DFT results

Calculations on Ca5B3O9F (space group Cm) (uniaxial [010] strain of -1.5%) with DFT (PBEsol) yield an energy relative to the unstrained structure of 1.101 meV atom⁻¹ and a longitudinal stress in uniaxial tension (+) or compression (−) of -1.878 GPa.
With DFT (PBEsol), we obtain for barium zirconium oxide (BaZrO3) (space group I4/mcm) (+3% shear deformation between [110] and [001]) an energy relative to the unstrained structure of 3.157 meV atom⁻¹ and a shear stress σ_s of 2.408 GPa.
Calculations on ordered In0.5Ga0.5As0.75Sb0.25 (space group P3m1) ((0001) plane strained biaxially by +1%, remaining dimensions unchanged) with DFT (r2SCAN) yield an energy relative to the unstrained structure of 2.249 meV atom⁻¹ and an average of the two in-plane principal stresses (tension taken as positive) of 1.292 GPa.
Calculations on Mg5ZnO6 (space group R32) ((0001) plane strained biaxially by +1%, remaining dimensions unchanged) with OFR2 yield an energy relative to the unstrained structure of 1.975 meV atom⁻¹ and an average of the two in-plane principal stresses (tension taken as positive) of 3.096 GPa.
With rVV10, we obtain for phosphonium bromide (PH4Br) (space group P4/nmm) (+4.5% shear deformation between [100] and [001]) an energy relative to the unstrained structure of 1.237 meV atom⁻¹ and a shear stress σ_s of 0.683 GPa.
With DFT (r2SCAN), we obtain for HfSeH2 (space group R3m) (-1.5% biaxial strain in the (0001) plane) an energy relative to the unstrained structure of 5.246 meV atom⁻¹ and an average of the two in-plane principal stresses (tension taken as positive) of -4.827 GPa.
Calculations on PbSnTe2 (space group R3m) (uniaxial [1-100] strain of -2.4%) with DFT-LDA yield an energy relative to the unstrained structure of 2.331 meV atom⁻¹ and a longitudinal stress in uniaxial tension (+) or compression (−) of -0.931 GPa.
With DFT (r2SCAN), we obtain for Mg2AgZn2Hg (space group C2/m) (+2.25% (001) biaxial strain) (remark: doubtful) an energy relative to the unstrained structure of 8.596 meV atom⁻¹.
With DFT-LDA, we obtain for silicon monophosphide (SiP) (space group P-3m1) (-0.5% (0001) biaxial strain) an energy relative to the unstrained structure of 0.584 meV atom⁻¹ and an average of the two in-plane principal stresses (tension taken as positive) of -0.953 GPa.
Calculations on Cu2O (space group Pn-3m) (+2.25% uniaxial strain along [111], other dimensions held) with DFT (PBEsol) yield an energy relative to the unstrained structure of 2.664 meV atom⁻¹ and a longitudinal stress in uniaxial tension (+) or compression (−) of 2.999 GPa.
With GFN1-xTB (tight binding), we obtain for InGaAl4P6 (space group P3m1) (-1% (0001) biaxial strain) an energy relative to the unstrained structure of 2.038 meV atom⁻¹ and an average of the two in-plane principal stresses (tension taken as positive) of -1.492 GPa.
Calculations on gallium mononitride (GaN) (-1% (10-10) biaxial strain) with TM (remark: doubtful: the cell isn't fully relaxed) yield an energy relative to the unstrained structure of 2.874 meV atom⁻¹ and an average of the two in-plane principal stresses (tension taken as positive) of -4.260 GPa.
With r2SCAN+SOC, we obtain for antiperovskite Sr3SnO (space group Pm-3m) (+2.4% biaxial strain in the (001) plane, other dimensions held) an energy relative to the unstrained structure of 10.96 meV atom⁻¹ and an average of the two in-plane principal stresses (tension taken as positive) of 2.535 GPa.
Calculations on CaSnS2 (space group P4/mmm) ((001) plane strained biaxially by +3%, remaining dimensions unchanged) with r2SCAN+rVV10 yield an energy relative to the unstrained structure of 19.70 meV atom⁻¹ and an average of the two in-plane principal stresses (tension taken as positive) of 4.104 GPa.
With SCAN+rVV10, we obtain for Al3As2Sb (space group Imm2) ((010) plane strained biaxially by +4.5%, remaining dimensions unchanged) an energy relative to the unstrained structure of 47.66 meV atom⁻¹ and an average of the two in-plane principal stresses (tension taken as positive) of 6.263 GPa.
Calculations on ordered In0.25Ga0.25Al0.5P (space group Cm) (-4.5% (001) biaxial strain) with GFN1-xTB (tight binding) yield an energy relative to the unstrained structure of 35.99 meV atom⁻¹ and an average of the two in-plane principal stresses (tension taken as positive) of -5.838 GPa.
With DFT (PBEsol), we obtain for In2S3 (space group C2/m) (+3% biaxial strain in the (001) plane, other dimensions held) an energy relative to the unstrained structure of 13.93 meV atom⁻¹ and an average of the two in-plane principal stresses (tension taken as positive) of 3.007 GPa.
Calculations on ordered Cd0.4Hg0.6S0.2Te0.8 (space group Cm) (uniaxial [010] strain of -2.4%, laterally clamped) with DFT (r2SCAN) yield an energy relative to the unstrained structure of 4.031 meV atom⁻¹ and a longitudinal stress in uniaxial tension (+) or compression (−) of -1.639 GPa.
With DFT (PBEsol), we obtain for Na2AgCl3 (space group Immm) (-1% biaxial strain in the (001) plane) an energy relative to the unstrained structure of 0.682 meV atom⁻¹ and an average of the two in-plane principal stresses (tension taken as positive) of -0.517 GPa.
Calculations on Ba2IrCu (space group R3m) (+1.5% (0001) biaxial strain) with PET-OMAD-S (machine-learned potential) yield an energy relative to the unstrained structure of 4.064 meV atom⁻¹ and an average of the two in-plane principal stresses (tension taken as positive) of 1.219 GPa.
Calculations on PNO (space group I212121) (-1% biaxial strain in the (010) plane) with DFT (r2SCAN) yield an energy relative to the unstrained structure of 2.065 meV atom⁻¹ and an average of the two in-plane principal stresses (tension taken as positive) of -2.098 GPa.
Calculations on zirconium orthogermanate (ZrGeO4) (space group Cmmm) (+1.6% (010) biaxial strain) with SevenNet-0 (machine-learned potential) yield an energy relative to the unstrained structure of 9.638 meV atom⁻¹ and an average of the two in-plane principal stresses (tension taken as positive) of 8.121 GPa.
Calculations on VNbWC3 (space group I4mm) (uniaxial [100] strain of +1%) with PET-MAD-S 1.6 (machine-learned potential) yield an energy relative to the unstrained structure of 0.960 meV atom⁻¹ and a longitudinal stress in uniaxial tension (+) or compression (−) of 3.018 GPa.
Calculations on ScBiO3 (space group Cc) (+3% biaxial strain in the (001) plane, other dimensions held) with DFT (PBEsol) yield an energy relative to the unstrained structure of 14.43 meV atom⁻¹ and an average of the two in-plane principal stresses (tension taken as positive) of 5.375 GPa.